| Formula | Symmetry | Method | Atomic volume [A^3/atom] |
|---|---|---|---|
| TiW | I4/mmm | r²SCAN | 16.1 |
| MnPdS2 | R-3m | r²SCAN | 17.7 |
| orthorhombic Cs2TiSe3 | Cmcm | r2SCAN+rVV10 | 34.3 |
| tetragonal Hf4IrCu | P4/mmm | r²SCAN | 18.7 |
| cubic K4Np3MoO12 | Im-3m | r²SCAN | 15.0 |
| monoclinic Li2UTi2S6 | C2/m | r²SCAN | 19.4 |
| rhombohedral UNpO4 | R-3m | r2SCAN+U | 13.6 |
| triclinic V4O5F7 | P1 | r2SCAN+U | 12.4 |